Simulation summary

SevenNet-0 (machine-learned potential) run on HfTiSi₄ in Amm2, #38 finished: incompressibility = 131 GPa